Formula & Case & Theory & Remark & Result \\
\hline
gas-phase dissociative electron attachment e⁻ + CuCl(thf) → Cu(thf) + Cl⁻ & thf: tetrahydrofuran & PBE0-D3(BJ)//ωB97X-D3(BJ) & not checked against measurements & thermochemical onset at 0 K 1.24 eV \\
RuAl(110) (clean surface) & surface Ru atom (bonded to 6 Al and 4 Ru, and to C of the adsorbate; 0.1 Å above the adsorbate-free surface's top heavy atom; one of 2 alike) beside reacted InMe3 (split into CH3In (on Al and Ru) and 2 × CH3 (on Al and Ru)), areal coverage of 1.00 per square nanometer & r²SCAN on r²SCAN+rVV10 geometries & other products may be lower & ground-state partial charge on Ru from Bader analysis -1.55 e; Bader atomic charge q(Ru) in the core-hole final state, hole charge counted -1.41 e; full span of initial-state Ru 3d5/2 XPS shifts within the set of like atoms (highest − lowest) 0.13 eV \\